Computed values

compound, space group, system, method, average volume per atom [Å3/atom]
Ga1 Ni1 Ta1, P-62m, +2% (0001) biaxial strain, PET-OMat-S (machine-learned potential), 14.5
Bi1 In1 Se2, C2/c, -, MACE-MPA-0 (machine-learned potential), 29.4